## K4Ga4Sn12Ge7 in P-43n
r2SCAN results
magnetic moment per atom: 0.00 μB/atom

## MgTiB4 in Pmmm
r2SCAN results
magnetic moment per atom: 0.00 μB/atom

## Cu2MgO4 in I41/a
r2SCAN results
magnetic moment per atom: 0.00 μB/atom

## CaMnGe in Pnma
r2SCAN results
magnetic moment per atom: 0.00 μB/atom

## Pt2SbTe2 in P63/mmc
r²SCAN+D4 results
magnetic moment per atom: 0.00 μB/atom

## TiPtSi in F-43m
HSEsol results
magnetic moment per atom: 0.00 μB/atom

## KBiTi2O6 in Amm2
r2SCAN results
magnetic moment per atom: 0.00 μB/atom

## SnP2O7 in P212121
HSE06 results
magnetic moment per atom: 0.00 μB/atom